Formula & Symmetry & System & Theory & Remark & Result \\
\hline
gaseous RuMeCl2 & - & name: dichloro(methyl)ruthenium & binary-encounter-Bethe (BEB) theory on Hartree-Fock orbitals with an ωB97M-V threshold & not checked against measurements & total electron-impact ionization cross section at 10 eV 0.0335 Å²; total electron-impact ionization cross section at 12 eV 0.230 Å²; total electron-impact ionization cross section at 15 eV 1.75 Å²; total electron-impact ionization cross section at 20 eV 4.85 Å² \\
monoclinic ZrO2 & P21/c & Cl on O's site next to Hf on Zr's site, charge 0, spin 1/2, on the O site with 3 Zr at a mean 2.09 Å, about C1 symmetry, nucleus: Zr with 7 O at 2.06 to 2.29 Å, 3.12 Å from the atom with the most spin & PBEsol on HSE06 geometries & not checked against measurements & quadrupolar coupling constant of ⁹¹Zr -8.52 MHz \\
the reaction AlH2(Me-amd)* → AlH(Me-amd)* + H* on Al/Ru-terminated RuAl(110) & - & Me-amd: N,N'-dimethylacetamidinate & r2SCAN+rVV10//rev-vdW-DF2 & the same calculation in rev-vdW-DF2 missed its lab check; the slab's lower magnetic state isn't used & intrinsic activation energy of the surface step, from the adsorbed reactant 0.06 eV; transition-state energy relative to the gas-phase reactant -4.36 eV \\
short-circuited TaC(111)/Ga$_{0.67}$Sc$_{0.33}$N(0001)/TaC(111) capacitor with a wurtzite film and Ta-terminated electrodes & - & 8 cation planes thick, ordered alloy with zigzag chains of the rarer cation, rock-salt TaC strained to fit the film, abrupt single-domain model, planes counted from the interface that the polarization points away from & r2SCAN+rVV10 & not checked against measurements & layer-resolved density of states at E$_F$ for cation layer 7 0.014 per eV per cation; layer-resolved density of states at E$_F$ for cation layer 8 0.039 per eV per cation \\
amorphous form of ZrF$_4$ & - & ligand transfer F* + SiHCl(CH3)2 → Cl* + SiHF(CH3)2, which hands Cl to a top Zr atom (originally bonded to 6 F), 1.39 nm² cell & HSE06-D3(BJ)//r2SCAN+rVV10 & r2SCAN+rVV10 missed its lab check on barriers; one site of one small amorphous model & E$_a$ from the adsorbed state 0.82 eV; saddle-point energy relative to the separated reactants 0.06 eV; reverse activation energy from the adsorbed products 0.89 eV; overall activation energy with desorption included, taken as the largest climb from any state to a later one 0.82 eV \\
unsupported (10$\bar{1}$0) nanosheet of 6 cation layers taken from the wurtzite polymorph of GaN (P6_3mc) & - & 2×1 cell, bare, doped with 1 Y for Ga per 33 Å² cell, dopants in the middle layers & r2SCAN+rVV10 & not checked against measurements & average ECN of Y 4.0; average nearest-neighbor bond length of Y 2.205 Å; average Bader charge on the yttrium atoms 2.00 e; mean bond-vector change far from the dopant atoms 0.02 Å \\
OH-terminated 4H-SiC(0001) (one OH per surface Si atom) & - & band of the Si-O stretch of OH bonded to Si (the higher in wavenumber of 2 such; one mode per cell) at the reacting site before the step O-H* + HfCl4 → O-HfCl3* + HCl, 1.0 nm² cell & rev-vdW-DF2 & an idealized termination & harmonic vibrational frequency 903 cm^-1 \\
low-density a-InGaZnO$_4$ (4.75 g/cm³) with interstitial Cl & - & at a site where it rests at charge -1 as a chloride ion, with Cl bonded to Zn at 2.25 Å, Fermi level at the conduction band minimum, against ½Cl2 & HISS & a learned potential made the glass; not checked against measurements; one site in one model & ΔE$_f$ (charge -1) -2.19 eV \\
alpha-cristobalite SiO$_2$ (101) surface carrying 4.9 × 10¹⁴ single silanols/cm² & - & band of the bend of OH bonded to Si (mixed with the Si-O stretch of OH bonded to Si; motion of the slab's own bonds; 2 modes per cell) at the reacting site before the step O-H* + SiMe2(NMe2)2 → O-SiMe2(NMe2)* + HNMe2, 1.6 nm² cell & r2SCAN+rVV10 & not checked against measurements & IR band intensity per simulation cell (electric field along the surface normal) 7.5 km/mol \\
hexagonal gallium mononitride & - & cadmium–manganese complex (CdGa–MnGa), charge 0, spin 3/2, about Cs symmetry, nucleus: Cd with 4 N at 2.16 to 2.26 Å, part of the defect, 3.21 Å from the atom with the most spin & r2SCAN on HSE06 geometries & - & spin-up minus spin-down electron count in the atom's Voronoi cell 0.003 electrons \\
bare Cu(111) & - & C atom (bonded to 2 H, O and C; one of 4 alike) of intact adsorbed Si(OEt)4, coverage 0.67 per nm² & r2SCAN ΔSCF on r2SCAN+rVV10 geometries & its lab check passed, but had no case like this & C 1s BE (vs. E$_F$, one-point calibration to experiment) 286.71 eV \\
the first intermediate in the aqueous cleavage of the Si-N bond of SiCl(OH)2-NHSiH3 (a cluster model of nitride with leftover Cl) by HO2⁻ (keeping its O-O bond) & - & 3 further explicit waters, etchant at 1 mol/L, associative path; at this point: adduct & B3LYP-D4/C-PCM & - & Si-N bond distance (bond to the leaving group) 1.710 Å \\